First-principles data

We ran r2SCAN on Al17O21N3 [P1] and found that its bulk modulus is 223 GPa.